Calculated properties

monoclinic HfO$_2$ [P2$_1$/c], hafnium self-interstitial, charge state +4 | DFT-r2SCAN (remark: such values missed their lab check, which had only other elements; the frozen core may make Hf's shifts 10 to 20% too large) | defect-induced change in the 4f binding energy of one hafnium atom 0.0 Å from the center of the defect (initial-state model, relative to the perfect crystal) 0.81 eV | defect-induced change in the 4f binding energy of one hafnium atom 2.7 Å from the center of the defect (initial-state model, relative to the perfect crystal) 1.00 eV | defect-induced change in the 4f binding energy of one hafnium atom 2.9 Å from the center of the defect (initial-state model, relative to the perfect crystal) 0.89 eV | initial-state Hf 4f ΔBE referenced to the defect-free host (1 atom, distance to defect center 3.0 Å, algebraic minimum over 2 nonequivalent sites at that distance) 0.79 eV | Hf 4f BE(defective) − BE(pristine), initial state only, single atom, higher-valued of 2 kinds of site at 3.0 Å from the defect centre 0.91 eV | defect-induced change in the 4f binding energy of one hafnium atom 3.2 Å from the center of the defect (initial-state model, relative to the perfect crystal) 0.66 eV